First-principles data

| Crystal | Space group | Case | Theory | Result |
|---|---|---|---|---|
| Ti$_{3}$SiGe$_{5}$ | C2 | - | r2SCAN meta-GGA | DOS within ~0.4 eV of E$_{F}$ 0.414 states/eV per atom; TiSi$_{2}$–TiGe$_{2}$ mixing energy (P6222 endmembers as reference) 11.79 meV/atom |
| HfZr3Zn8 | P3m1 | neutral Zr vacancy (next to 1 Hf, 12 Zn and 3 Zr), 36-atom cell | HSE06 hybrid DFT | DOS within ~0.4 eV of E$_{F}$ 0.683 states/eV per atom |
| TaNb14Rh | P4/mmm | neutral Nb vacancy (site 5 of 5), 32-atom cell | r2SCAN meta-GGA | DOS within ~0.4 eV of E$_{F}$ 1.068 states/eV per atom |
| AgSbS2 | P2/c | (010) surface, 11.4 Å film | MACE-MPA-0 (machine-learned potential) | γ$_{surf}$ 0.1 J m-2 |